V2AlC [P63/mmc], Mn migration by the vacancy mechanism, on Al's site, paired with a vacancy of Al by r²SCAN -> m_Mn at the TS 3.56 μ_B, transition-state relaxation volume 1.6 Å^3, nearest manganese-aluminum distance at the transition state 2.47 Å, nearest manganese-vanadium distance at the transition state 2.48 Å
Ru [P6$_3$/mmc], manganese as a solute on the (0001) face, Mn incorporated substitutionally in the Ru edge row of the close-packed B ledge (triangular riser), line density 1/(8.1 Å), unreconstructed (01-19) vicinal face, terraces of mean width 10.5 Å bounded alternately by A and B ledges by GGA-PBEsol -> Mn magnetic moment 3.3 μ_B
W [Im-3m], manganese as a solute on the (110) face, Mn incorporated in the step-edge row by replacing one W, Mn–Mn spacing 8.2 Å along the step, steps running along [1-11] between 11.6 Å terraces on non-reconstructed vicinal (5 4 -1) by GGA-PBEsol -> Mn magnetic moment 2.2 μ_B